Computed values

thallium copper zirconium selenide (TlCuZrSe₃) [Cmcm], (110) face, film thickness 3.7 Å | HISS+SOC (remark: doubtful: it includes the strain energy of another functional's geometry) | surface energy 0.69 J/m²
Mo6Ag [Fmmm], (010) surface, 8.8 Å film | EAM (force field) | surface energy 1.91 J/m²
lanthanum chromium arsenide (LaCrAs₂) [R3̄m], (112̄0) face, film thickness 4.0 Å | GGA-PBEsol | net magnetic moment 0.75 μB per atom
ordered Ga₀.₄Al₀.₆As₀.₈Sb₀.₂(010) surface [Imm2], film thickness 6.1 Å | HSE06 | computed band gap 0.49 eV
Cu₂GeSe₃(010) surface [Cmc2₁], film thickness 10.1 Å | r2SCAN+D3(BJ)-ATM | surface energy 0.42 J/m²
Zn2Mo3O8 [P63mc], Cr substituting for Zn (4-fold site), 1 in 4 | HSE06 (remark: doubtful: it includes the strain energy of another functional's geometry) | substitution energy 0.44 eV
Cu10Zn8InSn [I4/mmm] | GGA-PBEsol | formation energy -0.04 eV per atom
TaMoAs4 [P2/m] | GGA-PBEsol | formation energy -0.40 eV per atom
cadmium gallium phosphide (Cd₄GaP₇) [P1], dopants on mutually distant sites | r2SCAN-L (remark: doubtful: it includes the strain energy of another functional's geometry) | interaction energy of the pair (negative for attraction) -0.280 eV
HgBiAs [R3m], (11-20) surface, 4.0 Å film | r²SCAN (remark: doubtful: it includes the strain energy of another functional's geometry) | surface energy 0.32 J/m²
ZrTiZn4 [F-43m], Li substituting for Zn, 1 in 16 | PBEsol+DMFT | largest lasting moment of a d shell in the paramagnet 1.234 μB | largest instantaneous moment of a d shell 2.012 μB
Sn₂BiSbSe₅ [Cm] | r²SCAN | lattice constant a 13.35 Å | lattice constant b 5.895 Å | lattice constant c 9.411 Å
HfSeH2 [R-3m], sheet, 1 layer | r2SCAN+D3(BJ) | electron affinity 4.66 eV
niobium telluride (NbTe₄) [C2/c], niobium-site rhodium, on 1 of 6 sublattice sites | MS0 | computed gap between filled and empty levels 0.000 eV
Ga₃B₂As₅ [Imm2], neutral arsenic vacancy defect (next to 1 B), calculated in a cell of 50 atoms | r²SCAN | net spin moment of the cell 1 μB | largest spin moment on one atom 0.195 μB
ordered TiPdIn₀.₅Ga₀.₅ [P6̄m2], neutral indium vacancy defect, calculated in a cell of 36 atoms | optB86b-vdW | density of states within about 0.4 eV of the Fermi level 0.720 states/eV per atom
W₂MoGe₂Si₄(110) surface [I4mm], film thickness 4.6 Å | SevenNet-l3i5 (machine-learned potential) | surface energy 1.17 J/m²
aluminum oxide (Al₂O₃) [P2₁/c], (010) face, film thickness 18.0 Å | GGA-PBEsol | computed band gap 3.07 eV [experiment: bulk Al2O3 (phase not stated): band gap 8.8 eV (direct)]
CuAl2-type Cr₂B | MS-B86bl | density of states within about 0.4 eV of the Fermi level 0.757 states/eV per atom
Ag₂SnS₂Te [Cmc2₁] | PET-OMAD-S+D3(BJ) (machine-learned potential) | bulk modulus 56 GPa
LaTl5Te4 [C2/m], (010) surface, 4.6 Å film | r²SCAN | mean distance to the nearest neighbour 3.134 Å | distance between the film's outermost nuclei 3.800 Å | shortest distance between two atoms 3.069 Å
MgSn3O4, neutral Sn vacancy (site 1 of 2) in a sheet, 32-atom cell, from the pure elements | r²SCAN | formation energy 2.95 eV
scandium tantalum niobium carbide (ScTa₅Nb₁₀C₈) [Cm], dopants on mutually distant sites | HISS | density of states within about 0.4 eV of the Fermi level 0.248 states/eV per atom
La2Cu2O5 [Pbam], (100) surface, 8.1 Å film | vdW-DF3-opt1 (remark: doubtful: it includes the strain energy of another functional's geometry) | surface energy 1.74 J/m²